DFT results

| formula | space group | case | theory | remark | result | expt. |
|---|---|---|---|---|---|---|
| Sc2AlInN4 | Cm | (010) surface, 6.3 Å film | r²SCAN+D3(BJ)-ATM | doubtful: it includes the strain energy of another functional's geometry | γ_surf 2.47 J/m^2 | - |
| B3 ZnO | - | (110) facet, film 9.8 angstroms in thickness | GGA-PBE | - | electron affinity (EA) 4.85 eV | ZnO (wurtzite, P63mc): electron affinity = 4.57 eV (298 K) |
| Sc4In2Al3GaN10 | Cm | - | SevenNet-l3i5 (machine-learned potential) | - | E_f -1.02 eV per atom | - |
| Ni3Fe | - | (111) slab, ≈8 Å thick, Ni → Pt substitution at the outermost Ni sites | GGA-PBEsol | doubtful | WF 5.47 eV | - |